## a-Si0.8Al0.2O1.63N0.18/Si interface
dielectric-dependent PBE0 results
remark: a learned potential made the glass; this method failed its lab check
theoretical E_g,ins: 8.224 eV